First-principles data

Q: What does r²SCAN give for Cs<sub>2</sub>AuPO<sub>4</sub> [C2/m]?
A: The calculated density is 4.60 g/cc and the cohesive energy E<sub>c</sub> is 4.37 eV atom⁻¹.

Q: What does r2SCAN+rVV10 give for KZn4As3 [R-3m]?
A: The calculated density is 5.09 g/cc and the cohesive energy E<sub>c</sub> is 2.47 eV atom⁻¹.

Task: estimate the r2SCAN+U result for Cu4Mg3MoO8 [R-3m].
Answer: calculated density 4.94 g/cc and energy relative to competing phases 66 meV atom⁻¹

Q: What does r²SCAN give for Pt<sub>3</sub>Ga<sub>2</sub>Al<sub>4</sub> [P-3m1]?
A: The calculated density is 8.93 g/cc, the energy relative to competing phases is 14 meV atom⁻¹, the cohesive energy E<sub>c</sub> is 4.98 eV atom⁻¹ and the N(E<sub>F</sub>) is 0.36 per eV per atom.

Task: estimate the r²SCAN result for Cs<sub>3</sub>AuSi<sub>4</sub> [Pmmn].
Answer: calculated density 4.14 g/cc, energy relative to competing phases -33 meV atom⁻¹ and cohesive energy E<sub>c</sub> 3.25 eV atom⁻¹

Task: estimate the r²SCAN result for Nd2Be2O5 [C2/c].
Answer: calculated density 6.50 g/cc

Q: What does r²SCAN give for InAlO3 [R3c]?
A: The calculated density is 6.20 g/cc, the energy relative to competing phases is 61 meV atom⁻¹ and the cohesive energy E<sub>c</sub> is 5.41 eV atom⁻¹.

Task: estimate the r²SCAN result for Y<sub>6</sub>C<sub>2</sub>O<sub>2</sub>N [C2/m].
Answer: calculated density 5.45 g/cc, energy relative to competing phases 15 meV atom⁻¹, cohesive energy E<sub>c</sub> 6.36 eV atom⁻¹ and N(E<sub>F</sub>) 0.21 per eV per atom

Q: What does r²SCAN give for Cu3GaTe4 [Pmn21]?
A: The calculated density is 6.15 g/cc, the energy relative to competing phases is 17 meV atom⁻¹, the cohesive energy E<sub>c</sub> is 3.15 eV atom⁻¹ and the N(E<sub>F</sub>) is 0.58 per eV per atom.

Task: estimate the r2SCAN+rVV10 result for Rb<sub>2</sub>Li<sub>2</sub>Mg<sub>3</sub>H<sub>3</sub>F<sub>7</sub> [Immm].
Answer: calculated density 3.28 g/cc, energy relative to competing phases 31 meV atom⁻¹ and cohesive energy E<sub>c</sub> 3.96 eV atom⁻¹

Task: estimate the r²SCAN result for Zn<sub>5</sub>Ga<sub>12</sub>O<sub>2</sub>N<sub>14</sub> [Pnnm].
Answer: calculated density 5.91 g/cc, energy relative to competing phases 28 meV atom⁻¹ and cohesive energy E<sub>c</sub> 4.11 eV atom⁻¹

Task: estimate the r²SCAN result for Ag3Cu3Ta2Te8 [R3m].
Answer: calculated density 6.65 g/cc, energy relative to competing phases 12 meV atom⁻¹ and cohesive energy E<sub>c</sub> 3.69 eV atom⁻¹

Q: What does r²SCAN give for calcite-type scandium borate?
A: The calculated density is 3.44 g/cc and the cohesive energy E<sub>c</sub> is 7.02 eV atom⁻¹.
In experiments on it, the density is 3.45 g/cm³ (calcite type).

Task: estimate the r²SCAN result for Ti<sub>5</sub>Pb<sub>3</sub> [Cmcm].
Answer: calculated density 8.93 g/cc, energy relative to competing phases 42 meV atom⁻¹, cohesive energy E<sub>c</sub> 4.09 eV atom⁻¹ and N(E<sub>F</sub>) 0.65 per eV per atom

Q: What does r2SCAN+rVV10 give for ordered BaIn<sub>2</sub>As<sub>0.25</sub>P<sub>1.75</sub> [P3m1]?
A: The calculated density is 5.22 g/cc, the energy relative to competing phases is 8 meV atom⁻¹ and the cohesive energy E<sub>c</sub> is 3.66 eV atom⁻¹.

Task: estimate the r²SCAN result for AcP (actinium phosphide) [P6<sub>3</sub>/mmc].
Answer: calculated density 6.75 g/cc and cohesive energy E<sub>c</sub> 5.10 eV atom⁻¹

Task: estimate the r²SCAN result for WB2C2 [P-6m2].
Answer: calculated density 9.55 g/cc, energy relative to competing phases 448 meV atom⁻¹, cohesive energy E<sub>c</sub> 6.89 eV atom⁻¹ and N(E<sub>F</sub>) 0.12 per eV per atom

Task: estimate the r2SCAN+rVV10 result for ordered Mg<sub>0.25</sub>Hg<sub>0.5</sub>Cd<sub>0.25</sub>S [I-42m].
Answer: calculated density 5.62 g/cc, energy relative to competing phases 42 meV atom⁻¹ and cohesive energy E<sub>c</sub> 2.82 eV atom⁻¹

Task: estimate the r²SCAN result for NbAsO<sub>4</sub> [Pna2<sub>1</sub>].
Answer: calculated density 4.79 g/cc, energy relative to competing phases 30 meV atom⁻¹ and cohesive energy E<sub>c</sub> 5.60 eV atom⁻¹

Q: What does r²SCAN give for Nb<sub>3</sub>W [Fm-3m]?
A: The calculated density is 11.07 g/cc, the energy relative to competing phases is 9 meV atom⁻¹, the cohesive energy E<sub>c</sub> is 6.84 eV atom⁻¹ and the N(E<sub>F</sub>) is 1.06 per eV per atom.

Q: What does r²SCAN give for GaSiPN<sub>4</sub> [Cc]?
A: The calculated density is 4.04 g/cc, the energy relative to competing phases is 38 meV atom⁻¹ and the cohesive energy E<sub>c</sub> is 5.11 eV atom⁻¹.

Task: estimate the r2SCAN+U result for Cu<sub>2</sub>MoO<sub>4</sub> [Ibam].
Answer: calculated density 5.10 g/cc and energy relative to competing phases 105 meV atom⁻¹

Q: What does r2SCAN+U give for Pt<sub>2</sub>VO<sub>6</sub> [P2/m]?
A: The calculated density is 9.03 g/cc and the energy relative to competing phases is 29 meV atom⁻¹.

Q: What does r2SCAN+rVV10 give for GeAsH [P3m1]?
A: The calculated density is 4.07 g/cc, the energy relative to competing phases is 105 meV atom⁻¹ and the cohesive energy E<sub>c</sub> is 3.09 eV atom⁻¹.

Q: What does r²SCAN give for MgAlB4 [P6/mmm]?
A: The calculated density is 2.95 g/cc, the energy relative to competing phases is -29 meV atom⁻¹, the cohesive energy E<sub>c</sub> is 5.19 eV atom⁻¹ and the N(E<sub>F</sub>) is 0.10 per eV per atom.

Task: estimate the r²SCAN result for AlSiAs [Pmn21].
Answer: calculated density 3.27 g/cc, energy relative to competing phases 38 meV atom⁻¹ and cohesive energy E<sub>c</sub> 4.09 eV atom⁻¹

Q: What does r²SCAN give for BaSn [Cmcm]?
A: The calculated density is 5.32 g/cc, the energy relative to competing phases is -60 meV atom⁻¹, the cohesive energy E<sub>c</sub> is 3.50 eV atom⁻¹ and the N(E<sub>F</sub>) is 0.25 per eV per atom.

Task: estimate the r²SCAN result for Hf<sub>2</sub>CoRhSb<sub>2</sub> [I-42d].
Answer: calculated density 10.87 g/cc, energy relative to competing phases 13 meV atom⁻¹ and cohesive energy E<sub>c</sub> 5.53 eV atom⁻¹

Q: What does r2SCAN+rVV10 give for ordered MnTe<sub>0.5</sub>S<sub>0.5</sub> [Pmn2<sub>1</sub>]?
A: The calculated density is 4.45 g/cc, the energy relative to competing phases is 70 meV atom⁻¹ and the cohesive energy E<sub>c</sub> is 3.89 eV atom⁻¹.

Task: estimate the r²SCAN result for Cs4Hf3O7(O2) [P-1].
Answer: calculated density 6.09 g/cc, energy relative to competing phases 25 meV atom⁻¹ and cohesive energy E<sub>c</sub> 5.69 eV atom⁻¹

Q: What does r2SCAN+rVV10 give for 2H-niobium disulfide [P6<sub>3</sub>/mmc]?
A: The calculated density is 4.45 g/cc, the energy relative to competing phases is -4 meV atom⁻¹ and the cohesive energy E<sub>c</sub> is 5.51 eV atom⁻¹.
Experimentally, it has a density of 4.41 g/cm³ (hexagonal). Experimentally, NbS2 (phase not stated) has a cohesive energy of 5.68 eV per atom.

Q: What does r2SCAN+rVV10 give for LiMoOCl<sub>2</sub>F<sub>3</sub> [P-1]?
A: The calculated density is 3.40 g/cc, the energy relative to competing phases is 8 meV atom⁻¹ and the cohesive energy E<sub>c</sub> is 4.22 eV atom⁻¹.